First-principles data

The band of the scissor of NH2 bonded to two Si (one mode per cell) at the reacting site after the step N-MoF5* + NH3 → N-MoF4(NH2)* + HF (earlier: MoF6 binds at N-H and loses F as HF; one surface proton had also moved) on β-Si3N4(0001) with 6.0 NH2 and 6.0 NH per nm² (1.5 nm² cell) was studied in DFT-PBEsol (remark: such values missed their lab check in r2SCAN+rVV10; the product may have lower forms), where its harmonic frequency equals 1516 cm-1.